FrLiCu2Cl4 (I222)
functional: r²SCAN+rVV10
m*_DOS (electrons): 0.59 m_0
effective DOS Nc (T = 300 K): 1.1e+19 cm^-3
energy distance from the lowest conduction band to the next: 1.03 eV
effective hole mass: 2.1 m_0
hole DOS mass mdh: 2.0 m_0
valence band effective density of states Nv at 300 K: 7.1e+19 cm^-3

Ag₂Br₆LiRh (R3)
functional: r²SCAN+rVV10
m*_DOS (electrons): 9.0 m_0
effective DOS Nc (T = 300 K): 6.7e+20 cm^-3
energy distance from the lowest conduction band to the next: 0.08 eV
effective hole mass: 2.1 m_0
hole DOS mass mdh: 5.4 m_0
valence band effective density of states Nv at 300 K: 3.1e+20 cm^-3

Cl₆GaPbY (P4₂nm)
functional: r²SCAN+rVV10
m*_DOS (electrons): 2.5 m_0
effective DOS Nc (T = 300 K): 1e+20 cm^-3
energy distance from the lowest conduction band to the next: 0.00 eV
effective hole mass: 2.5 m_0
hole DOS mass mdh: 2.5 m_0
valence band effective density of states Nv at 300 K: 1e+20 cm^-3

Cl₆MnNa₂Tl (R3)
functional: r²SCAN+U+rVV10
m*_DOS (electrons): 1.8 m_0
effective DOS Nc (T = 300 K): 6.2e+19 cm^-3
energy distance to the next-lowest conduction band with the same spin orientation: 0.03 eV
effective hole mass: 5.4 m_0
hole DOS mass mdh: 4.5 m_0
valence band effective density of states Nv at 300 K: 2.4e+20 cm^-3